Calculated properties

## monoclinic magnesium gold oxide (MgAu₂O₄) in P2₁/c, monoclinic, (111) face
r²SCAN results
surface energy per unit area: 1.0 J/m^2

## CdZnAs4 in F222, (100) surface
r²SCAN+rVV10 results
remark: may be polar
surface energy per unit area: 1.0 J/m^2

## orthorhombic Ca₂Sn, temperature: 600
Boltzmann equation in r²SCAN results
directionally averaged lattice thermal conductivity κL at 600 K from the r2SCAN phonon BTE: 0.78 W/m·K
lowest principal lattice thermal conductivity at 600 K from the phonon Boltzmann equation with r2SCAN force constants: 0.70 W/m·K
ratio of maximum to minimum directional lattice thermal conductivity at 600 K from the Boltzmann transport equation with the r2SCAN functional: 1.24
r2SCAN Boltzmann-equation mean phonon linewidth relative to frequency at 600 K: 4.90 %
ratio of coherence conductivity κc to total lattice thermal conductivity κL at 600 K (BTE with the r2SCAN functional): 21.00 %

## tetragonal barium strontium bismuth fluoride (Ba₆SrBi₃F₈) in P4/mmm, tetragonal
r²SCAN+rVV10 results
formation energy from the elements: -3.2 eV atom⁻¹

## trigonal GeSiBr in P3̄m1, trigonal, temperature: 300, bands: hse06, carriers: electrons, doping: 19
strained cells' stresses (r²SCAN+rVV10) results
input longitudinal modulus for the AMSET calculation: 64 GPa

## tetragonal Nb₉AuIn intermetallic in I4mm, tetragonal
r²SCAN results
volume: 18 Å^3/atom

## RbSnBi in I-42d, (110) surface
r²SCAN results
surface energy per unit area: 0.2 J/m^2

## Re8CuAl5 in P4/nmm
r²SCAN results
formation energy from the elements: -0.3 eV atom⁻¹

## tetragonal bismuth tantalum oxide (Bi₄Ta₁₈O₁₃) in P4/mmm, tetragonal
r²SCAN results
volume: 16 Å^3/atom

## tetragonal Sr₂La intermetallic in P4/nmm, tetragonal, spin-orbit: if heavy
r²SCAN results
logarithmic moment ω_log of the Eliashberg spectral function at the r2SCAN level, after any spin-orbit correction: 5.9 meV
intrinsic London penetration depth from r²SCAN, with any correction for spin-orbit coupling: 107 nm
coherence length ξ of the defect-free superconductor from r2SCAN, with any correction for spin-orbit interaction: 515 nm
λep⟨(ħω)²⟩ in r²SCAN, including any correction for spin–orbit coupling: 26 meV²

## SnMoO4 in P213
r²SCAN results
volume: 16 Å^3/atom

## LiMnF3 in R-3
r²SCAN+U results
mass per unit volume: 3.56 g/cc
energy above the lowest-energy combination of other phases: 43 meV atom⁻¹

## cubic V₂W intermetallic in Fd3̄m, cubic, (211) face
r²SCAN results
E_vac − EF: 4.0 eV

## hexagonal tungsten chromium silicide (WCrSi₄) in P6₄22, hexagonal
r²SCAN results
incompressibility: 223 GPa

## triclinic Li₅Ag₂CuMg₄Ge₄Te₁₆ in P1, triclinic
HSE results
theoretical band gap Eg: 1.6 eV

## hexagonal DyPtIn intermetallic in P6̄2m, hexagonal
r²SCAN results
shear modulus μ: 36 GPa
modulus of elasticity in tension: 97 GPa